We ran LAK on r2SCAN geometries on an O atom (bonded to 1 In, 1 Ga and 2 Zn at 1.93 to 2.24 Å) in glassy InGaZnO4 (quenched structure 6, no defects) (remark: such values missed their lab check; a learned potential made the glass) and found that its ¹⁷O NMR quadrupolar coupling parameter C_Q is -0.80 MHz.